When Si substituting for C close to the interface between SiO2 and 4H-SiC(11-20) (on the 4H-SiC side, 6.8 Å from interface 1, site with 4 Si nearest neighbors) is calculated with DFT-r2SCAN (remark: one site in one model; shallow levels aren't counted), the q(E_F = E_VBM), 4H-SiC is 1 e and the equilibrium defect charge with E_F aligned to the bottom of the conduction band of 4H-SiC is 0.00 e.